When Al1 Ga1 Ge2 Ta8 [P422, no. 89] is calculated with r2SCAN meta-GGA, the volume is 16.8 Å³/atom.
When Ag1 Ni1 Sr1 Zn1 [R3m, no. 160] is calculated with DFT (PBEsol), the volume is 21.0 Å³/atom.